Computed values

| Crystal | Space group | Case | Theory | Remark | V/N [Å^3/atom] |
|---|---|---|---|---|---|
| rhombohedral Pr2CoCrO6 | R-3 | - | HSE06 | - | 11.0 |
| tetragonal Pd8Ag | I4/mmm | - | EAM (force field) | - | 14.9 |
| rhombohedral Sc4RhCo2Hg | R-3m | (0001) plane strained biaxially by -2.4% | r²SCAN | doubtful | 17.1 |
| monoclinic RbAuH2S2 | Pm | - | PET-OMAD-S (machine-learned potential) | - | 21.1 |